1. AlGa₃GeO₈ in #8: SevenNet-l3i5 (machine-learned potential) enthalpy of formation -2.0 eV/atom
2. Re₂SSe₃ in #164: LDA (VWN) near-Fermi-level density of states (DOS, window half-width ≈ 0.4 eV) 0.632 states/eV per atom
3. Ga₄AlAs₅ in #160: r2SCAN meta-GGA volumetric mass density 4.961 g/cm3, mean distance to the closest neighbouring atom 2.453 angstrom, unit cell dimension a 4.010 angstrom, c-axis length 49.08 angstrom, average distance from the As site to its 4 nearest neighbors 2.455 angstrom
4. Ti₂Fe₃S₄ in #8: r2SCAN meta-GGA (remark: doubtful) enthalpy of formation -0.8 eV/atom
5. Co₃In₂Ge₂ in #71: PBEsol+DMFT max. long-lived d moment (PM state) 0.239 μB, largest instantaneous d-shell magnetic moment 1.383 μB, quasiparticle mass enhancement 1/Z 1.483
6. CuCdAlS₃ in #8: SevenNet-0 (machine-learned potential) atomic volume 21 Å³/atom
7. CuPtF₆ in #148: rVV10 net magnetization 0.1 μ_B/atom
8. Ga₉NAs₈ in #157: DFT (PBEsol) atomic volume 21 Å³/atom
9. TiOs₂Sn in #225: HSE06 hybrid DFT computed E_gap 0.7 eV
10. CdSbAs in P3m1: rev-vdW-DF2 near-Fermi-level density of states (DOS, window half-width ≈ 0.2 eV) 0.399 states/eV per atom, mean Fermi velocity ⟨vF⟩ 7.631 10⁵ m/s, shear modulus (VRH average) 18.73 GPa, polycrystalline Young's modulus (Hill) 48.42 GPa, C11 70.28 GPa, C12 16.85 GPa
11. As₄S₅ in #11: HSE06+D3(BJ) computed E_gap 2.4 eV
12. Ga₄SnSb₂Te in #121, P = 4 GPa: r2SCAN+rVV10+SOC atomic volume 27 Å³/atom
13. LaCo₂GeSi in #107: HSE06 hybrid DFT near-Fermi-level density of states (DOS, window half-width ≈ 0.2 eV) 0.277 states/eV per atom
14. BaCaZn₂Ge₂ in #164: M06-SX computed E_gap 0.0 eV
15. LaYO₄ in #1, +4.5% (010) biaxial strain: PET-OMAD-S+D3(BJ) (machine-learned potential) atomic volume 15 Å³/atom
16. Ni5AuSn6 in R-3: OFR2 near-Fermi-level density of states (DOS, window half-width ≈ 0.4 eV) 0.482 states/eV per atom
17. Rb₂HfCl₂Br₄ in #12: r2SCAN meta-GGA volumetric mass density 4.141 g/cm3, mean distance to the closest neighbouring atom 2.741 angstrom, unit cell dimension a 12.78 angstrom, lattice parameter b 7.554 angstrom, c-axis length 7.660 angstrom, conventional-cell β 126.7 degrees
18. ScRuGe in #189: r2SCAN+rVV10 enthalpy of formation -0.9 eV/atom
19. NbZrGe₂As₂ in #99: optB88-vdW atomic volume 19 Å³/atom
20. Ga2InSb2 in P-3m1: DFT (PBEsol) atomic volume 26 Å³/atom
21. La₂GaSi₃ in #5: r2SCAN meta-GGA near-Fermi-level density of states (DOS, window half-width ≈ 0.4 eV) 0.381 states/eV per atom
22. Li₄HF₃ in #221: PET-MAD-S 1.6 (machine-learned potential) lowest zone-center optical phonon frequency (negative if imaginary) 253.5 1/cm
23. SrTl₂P₂ in #194: DFT (PBEsol) shear modulus (VRH average) 28.91 GPa, polycrystalline Young's modulus (Hill) 72.15 GPa, C11 89.76 GPa, C12 25.54 GPa, C13 27.98 GPa, C33 86.26 GPa
24. CsMg4P2As in P4/mmm: PET-MAD-S 1.6 (machine-learned potential) (remark: without LO-TO splitting) highest Γ-point phonon frequency 354 1/cm